{"compound": "BeLiN", "space_group": "#14", "method": "DFT-r2SCAN", "calculated least direct gap [eV]": 3.48}
{"compound": "Be₂CaAs₂", "space_group": "#164", "method": "DFT-HSE06", "calculated least direct gap [eV]": 2.10}
{"compound": "HfPdS₄", "space_group": "#164", "method": "optB86b-vdW", "calculated least direct gap [eV]": 0.94}
{"compound": "Li3AlCl6", "space_group": "R3", "method": "r2SCAN+rVV10", "calculated least direct gap [eV]": 5.81}
{"compound": "K₂GeF₆", "space_group": "#164", "method": "r2SCAN+rVV10", "calculated least direct gap [eV]": 7.33}
{"compound": "ZnRb₄Sb₂", "space_group": "#166", "method": "r2SCAN+rVV10", "calculated least direct gap [eV]": 1.23}
{"compound": "WPbBa₂O₆", "space_group": "#148", "method": "DFT-HSE06", "calculated least direct gap [eV]": 3.02}
{"compound": "PdMo2O7", "space_group": "P1", "method": "DFT-HSE06", "calculated least direct gap [eV]": 3.31, "density [g/cm³]": 2.94, "energy above competing phases [meV/atom]": 44}
{"compound": "Ta₇Sr₄Na₅O₂₄", "space_group": "#146", "method": "DFT-HSE06", "calculated least direct gap [eV]": 4.51}
{"compound": "SnHg₃F₆", "space_group": "#148", "method": "DFT-HSE06", "calculated least direct gap [eV]": 3.36}
{"compound": "LiCa2AgAs2", "space_group": "Pmc21", "method": "DFT-HSE06", "calculated least direct gap [eV]": 1.26}
{"compound": "tetragonal CaRbF₃", "method": "DFT-HSE06", "calculated least direct gap [eV]": 8.67, "density [g/cm³]": 3.40, "energy above competing phases [meV/atom]": -11, "measured": "CaRbF3 (Pm-3m): band gap 10.9 eV; CaRbF3 (cubic perovskite, Pm-3m): density 3.429 g/cm³ (298 K, X-ray density)"}